Calculated properties

Compound  Symmetry  System  Functional  Calculated E_gap [eV]  experimental value
LaRhO3  Pnma  -  r²SCAN  0.84  band gap = 1.35 eV
hexagonal Cs2W3O9(TeO3)  P63, No. 173  -  LDA  2.74  -
chalcopyrite AgAlSe2  I-42d  on the r2SCAN structure  r2SCAN0  3.30  band gap = 2.55 eV (chalcopyrite)
trigonal Na2SO3  P-3, No. 147  -  HSE06  6.46  -